Calculated properties

When Hf-site Ti paired with Hf-site Sr in m-hafnium oxide (charge -1, spin 1/2, about C1 symmetry, nucleus: O with 1 Ti at 1.86 Å, 1 Hf at 2.12 Å, 1 O at 2.12 Å and 1 Sr at 2.50 Å, 2.12 Å from the atom with the most spin) is calculated with DD-PBE0 on HSE06 geometries (remark: this charge is never the stable one), the ¹⁷O A_iso is -57.3 MHz, the anisotropic ¹⁷O hyperfine coupling constant b (A∥ = a + 2b) is -60.8 MHz, the ¹⁷O quadrupole coupling constant is -5.41 MHz and the atomic spin population (Voronoi partitioning) is 0.375 electrons.
We ran r²SCAN on C_O with added H near the a-Al2O3/a-InGaZnO4 interface (1.2 Å into the amorphous InGaZnO4 from interface 1) (remark: one site in one model; includes a wider rearrangement of the stack; the passivant doesn't stay bonded at the defect; not checked against measurements) and found that its binding energy E_b referenced to an isolated H atom, positive for a bound state, with the defect charge unchanged at +2 is 2.70 eV and its binding energy E_b referenced to an isolated H atom, positive for a bound state, with the defect charge unchanged at +1 is 2.83 eV.
We ran DD-RSH-CAM on P-site Si in tetragonal InAlP2 (P-4m2, No. 115) (remark: this method missed its lab check) and found that its highest stable charge state is 1 e and its lowest thermodynamically stable charge state is -1 e.
We ran HSE06 + transition-state theory with r²SCAN prefactors on oxygen vacancy in amorphous indium–zinc oxide (In:Zn atomic ratio 1:1) (remark: a learned potential made the glass; not checked against measurements) and found that its σ(E_a) of the defect diffusivity across samples, q = +2, T = 100–400 °C is 0.14 eV.
When the ligand transfer F* + Al(CH3)2(OCH3) → OCH3* + AlF(CH3)2, which hands OCH3 to a top La atom (originally bonded to 9 F) on LaF3 (0001) (1.33 nm² cell) is calculated with HSE06-D3(BJ)//r²SCAN+rVV10 (remark: r2SCAN+rVV10 missed its lab check on barriers; a higher saddle may lie on the way; a lower path may exist; other bonds change too), the energy barrier from the adsorbed state is 1.27 eV, the energy of the transition state relative to the isolated reactants is -1.07 eV, the reverse reaction barrier with the products still adsorbed is 1.05 eV and the overall barrier including desorption (largest rise from any state to a later one) is 2.25 eV.
When an In atom (bonded to 5 O at 2.11 to 2.33 Å) in a-In–Ga–Zn–O with cation ratio In:Ga:Zn = 10:1:1 (defect-free, quenched sample 6) is calculated with r²SCAN (remark: such values missed their lab check, which had only other elements; a learned potential made the glass; the sign means little, as η is near 1), the C_Q(¹¹⁵In) is 175 MHz and the asymmetry η_Q of the quadrupole coupling tensor is 0.93.
We ran r²SCAN ΔSCF on r²SCAN+rVV10 geometries on a C atom (bonded to 2 H, and to O and Si of the surface) of intact adsorbed CH2 on α-SiO2(0001) (quartz) with 9.7 geminal Si–OH groups per nm² (coverage 0.70 per nm²) (remark: its lab check passed, but had no case like this; at best metastable, as a reacted form is lower) and found that its C 1s binding energy (referenced to the vacuum level of the adsorbate-free surface, calibrated to one measured line) is 291.55 eV.
We ran r²SCAN+rVV10 on a substrate-free Hf0.5Zr0.5O2 film 6 cation layers thick, cut parallel to the (100) plane of the non-polar Pbcn crystal (indexed on a 4.9 × 5.7 × 5.2 Å cell, Hf and Zr in alternate planes, with 1 × (O replaced by 2 F) on each face per 30 Å² cell) (remark: not checked against measurements; the k-mesh can miss a band edge) and found that its electron affinity from the bulk CBM, averaged over both surfaces is 3.50 eV.
We ran r²SCAN+rVV10 on a regular Si-O bond near the interface of SiO2 on Si0.75Ge0.25(001) strained to Si (0.8 Å into the amorphous SiO2 from interface 1, total charge 0, reaction: Si-O + NH3 → Si-NH2 + H-O) (remark: one path at one site in one model; may include a change elsewhere in the stack; not checked against measurements) and found that its ΔE‡ (forward) is 2.31 eV, its reverse barrier is 0.39 eV and its reaction energy (negative = exothermic) is 1.93 eV.
We ran a mean-field microkinetic model on optB88-vdW//rev-vdW-DF2 (worse than guessing on published processes) on thermal ALD of TaN on N-terminated ε-TaN(10-11) from TaI5, then NH3, then H2 (doses: 10 Pa for 2 s then 100 Pa for 10 s then 100 Pa for 10 s, with 5 s purges) (remark: this model missed its lab check; the model lacks some of a nitride's states, so a lack of growth may be false; self-limited growth; the amount may depend on the film's assumed reach) and found that its net N gain per ALD cycle at a substrate temperature of 400 °C is 3.5 atoms/nm² and its net Ta gain per ALD cycle at a substrate temperature of 400 °C is 2.9 atoms/nm².
When Si,Ti co-doped antipolar orthorhombic Pbca HfO2 with 6.25% Si and 6.25% Ti on the cation sites (stress-free, one quasi-random Hf28Si2Ti2O64 cell) is calculated with r²SCAN+rVV10 (remark: not checked against measurements), the min(a_pc, b_pc, c_pc) is 4.948 angstrom, the second-longest pseudocubic lattice parameter is 5.036 angstrom and the longest pseudocubic lattice parameter is 5.168 angstrom.
When a C atom (in C5H5Mg; bonded to H, 2 C and Mg; one of 5 alike) of the adsorbed product of the step Si-H* + MgCp2 → Si-Mg(C5H5)* + CpH on H-terminated Si0.5Ge0.5(100)-(2×1) (one H per dimer atom) (coverage 0.82 per nm²) is calculated with HSE06 ΔSCF on r²SCAN+rVV10 geometries (remark: its lab check passed, but had no case like this; one random arrangement of the alloy; the product may have lower forms), the C 1s binding energy (referenced to the vacuum level of the adsorbate-free surface, calibrated to one measured line) is 289.49 eV.
When Ga-site As in gallium phosphide (GaP) (net spin 0 μB at charge +2 and 1 μB at charge +1) is calculated with HISS (remark: the same atoms are lower as another defect; such values missed their lab check), the emission FWHM at 0 K for electron capture in charge state +2 is 0.22 eV and the luminescence band width at 0 K for capture of a hole by the defect with charge +1 is 0.21 eV.
We ran r²SCAN on brittle cleavage parallel to the (310) crystallographic plane of cubic silicon (Si) (Fd-3m, No. 227) (a cut that shares one atomic plane's atoms between the two sides) (remark: not checked against measurements; this cut was chosen for its relaxed work, and a flat one may break fewer bonds) and found that its sum of the unrelaxed surface energies of the two cleavage faces (γ_1 + γ_2) is 4.70 J/m2, its σ_max of the rigid traction–separation curve is 33.2 GPa, its displacement jump at peak traction is 0.76 angstrom and its unrelaxed work of separation per bond broken is 2.29 eV.
We ran RPBE on r²SCAN geometries on Ti-site La in hexagonal titanium silicon carbide (Ti3SiC2) (P63/mmc, No. 194) (the lowest of the inequivalent sites) (remark: not checked against measurements) and found that its defect formation energy of dissolved La, chemical potentials fixed by bulk La and bulk Ti is 2.72 eV.
When La on Al's site next to interstitial O in α-Al2O3 (R-3c) (charge 0, C1 symmetry, local vibrational mode: the highest of 2, mainly a stretch of O-O) is calculated with r²SCAN, the kinetic energy distribution (KED) fraction for the O atom in the defect is 0.52, the squared amplitude of the normalized mass-weighted eigenvector on one O atom at a distance of 1.43 Å from the defect O is 0.45, the normalized kinetic energy distribution (KED) weight in the mode for a neighboring Al atom 1.73 Å away from the defect's O is 0.02 and the angle of the mode eigenvector to the crystallographic c axis at the defect's oxygen atom is 83 °.
When an ordered monolayer of the amine C12H27N (R-NH2 → RNH2*, R = dodecyl) on bare Au(111) surface (5.49 molecules per nm², 2 per cell) is calculated with r²SCAN+rVV10 on rev-vdW-DF2 geometries (remark: not checked against measurements; without the herringbone reconstruction), the bare-substrate work function is 5.28 eV.
When an O atom (bonded to 1 Ga and 3 Zn; to 1 Ga and 2 Zn without the defect; 2.78 Å from the defect) at an O vacancy holding two H (charge 0; as two H on metals; the missing O was bonded to 1 Ga and 3 Zn; nearest metals Zn at 2.0 Å, Ga at 2.2 Å, Zn at 2.3 Å, Zn at 2.3 Å and Ga at 3.3 Å) in a-GaZnO (Ga:Zn = 1:2) is calculated with r²SCAN (remark: not checked against measurements; a learned potential made the glass; with the core hole its sign may differ), the initial-state O 1s binding energy relative to the average for oxygen in the defect-free film is 0.10 eV and the change in the atom's initial-state O 1s binding energy on introducing the defect is 0.39 eV.
When vapor-phase SiCl2 insertion into a bond of Pt(CH3)2(CO)2 producing Pt(SiCl2CH3)(CH3)(CO)2 is calculated with r²SCAN-D4//ωB97X-D3(BJ) (remark: the same calculation in ωB97M-V missed its lab check on transition metals' reaction enthalpies), the enthalpy of reaction at 298 K is -253.0 kJ/mol.
We ran LC-ωPBE-D3(BJ)/SMD//B3LYP-D4 on the aqueous oxidation of the Ge-Ge bond of GeH(OH)2-GeH3 (a cluster model of germanium) by H2O2 with F⁻ (3 further explicit waters, etchant at 1 mol/L, its parts already together, multistep oxidation) (remark: this method missed its lab check; the change with temperature is unreliable; ωB97M-V's barriers for Ge and SiGe are far above those from measured etch rates) and found that its log10 of the reaction rate per bond in 1/s from the Eyring equation at 80 °C with the preassociated etchant complex at 1 M is -11.4.
When a tetragonal P4mm BaTiO3(001) ferroelectric capacitor with Cr(001) electrodes under short-circuit boundary conditions (16 cation planes thick, ending in TiO2 below and BaO above, bcc Cr strained to fit the film, abrupt single-domain model, polarized away from the top interface, reached by spontaneous reversal from the opposite polarity, planes counted from the interface that the polarization points away from) is calculated with r²SCAN+rVV10 (remark: not checked against measurements), the polar cation–anion off-centring along the film normal in cation layer 1 is 0.61 angstrom, the polar cation–anion off-centring along the film normal in cation layer 2 is 0.27 angstrom, the polar cation–anion off-centring along the film normal in cation layer 3 is 0.22 angstrom, the polar cation–anion off-centring along the film normal in cation layer 4 is 0.20 angstrom, the polar cation–anion off-centring along the film normal in cation layer 5 is 0.16 angstrom and the polar cation–anion off-centring along the film normal in cation layer 6 is 0.17 angstrom.
We ran LAK on r²SCAN geometries on a Ga atom (bonded to 4 O; to 5 O without the defect; 3.80 Å from the defect) at interstitial H (charge -1; as a hydroxyl; nearest metals In at 2.4 Å, In at 2.5 Å, In at 2.5 Å, In at 2.6 Å and Ga at 3.0 Å) in amorphous In-Ga oxide (In:Ga = 2:1) (remark: such values missed their lab check; a learned potential made the glass; metals trap two of the electrons, and in HSE06 such forms are almost never as stable as charge +1; includes a lasting rearrangement of the glass; the sign means little, as η is near 1) and found that its C_Q (e²qQ/h) of ⁷¹Ga is 17.8 MHz.
When an H atom (of a hydroxyl; nearest O at 0.976 and 1.99 Å; its O has Ga at 1.92 Å (which has 5 O), Ga at 1.96 Å (3 O)) at interstitial H (charge -1; as a hydroxyl; nearest metals Ga at 2.4 Å, Ga at 2.5 Å, Ga at 2.7 Å, Ga at 2.9 Å and Ga at 3.2 Å) in non-crystalline Ga2O3 is calculated with LAK on r²SCAN geometries (remark: such values missed their lab check, which had only other elements; a learned potential made the glass; metals trap two of the electrons; includes a lasting rearrangement of the glass), the NQCC C_Q for ²H is 0.264 MHz and the asymmetry η_Q of the quadrupole coupling tensor is 0.05.
We ran B3LYP-D4/C-PCM on the reaction Ge(GeH3)3-GeH3 + NH2O⁻ (Ge-Ge cleavage, aqueous, Ge cluster model) (3 further explicit waters, etchant at 1 mol/L, direct path with no adduct) (remark: this method missed its lab check; ωB97M-V's barriers for Ge and SiGe are far above those from measured etch rates) and found that its Gibbs free energy increase at 25 °C between the two points that define the ωB97M-V barrier is 132.0 kJ/mol.